Within DFT (LDA), wurtzite carborundum (started as wurtzite) is found to have a relative energy E$_{rel}$ (reference: P3m1 structure) of 4.92 meV/atom.